Calculated properties

Crystal	Space group	Case	Method	Result
TaHg₂Ga	P4/mmm, No. 123	-	r²SCAN	average volume per atom 19 Å³ per atom
HgAl₈B₁₄	P6̄m2, No. 187	-	r²SCAN	total magnetic moment per atom 0.0 μB/atom
KAuTe	P6₃/mmc, No. 194	-	r²SCAN	shear modulus G 16 GPa; elastic modulus (E) 42 GPa
NbMoAs₂S₄	P2₁/m, No. 11	-	r²SCAN	bulk modulus B 36 GPa
CeAl₃₁N₃₂	P4̄3m, No. 215	neutral Va(N) defect, under nitrogen-rich conditions	r²SCAN	energy of formation 4.5 eV
ScAg3Hg2	C2/m	(11-2) surface	r²SCAN	surface energy 0.8 J m-2
Bi31MoAs16S32	Pm	-	r²SCAN+rVV10	bulk modulus B 38 GPa
YSAG (Y₃Sc₂Al₃O₁₂)	-	-	PBEsol, at the ground state's structure	estimated depth of the Ce³⁺ 5d level below the conduction band edge 0.60 eV
Li₂Ag₄Ca₃Mg₃F₁₈	P4/mbm, No. 127	-	r²SCAN+rVV10	ρ_calc 4.56 g/cm3; energy above the convex hull of competing phases 20 meV/atom; cohesive energy per atom 4.64 eV atom⁻¹
Bi₇RuO₈(NO₃)₈	Cm, No. 8	-	r²SCAN+rVV10	maximum magnetic moment on an individual atom 1.67 μ_B; magnetisation μ0M 0.00 T; FM stabilisation energy against the most favourable competing order -2 meV per magnetic atom
RbVF4	P-62m	-	r²SCAN+U	maximum magnetic moment on an individual atom 1.48 μ_B; magnetisation μ0M 0.00 T; FM stabilisation energy against the most favourable competing order -20 meV per magnetic atom
CePa₃C₄	P4/mmm, No. 123	-	r²SCAN+rVV10	bulk modulus B 165 GPa
(110) Sr₂Al₃O₆ surface	I4̄3m, No. 217	-	r²SCAN	surface energy 1.1 J m-2
W5Mo2Te14	Ama2	-	r²SCAN+rVV10	ρ_calc 8.50 g/cm3; energy above the convex hull of competing phases 41 meV/atom; cohesive energy per atom 4.37 eV atom⁻¹
LiLa₂CuO₆	R3̄, No. 148	-	r²SCAN	ρ_calc 6.60 g/cm3; cohesive energy per atom 5.38 eV atom⁻¹
BaMg₃Ga₂Ge₂O₁₀Cl₂	P1̄, No. 2	carriers: electrons	HSE06 with spin-orbit coupling where it matters, at 300 K	m*_DOS,e (HSE06) 0.37 mₑ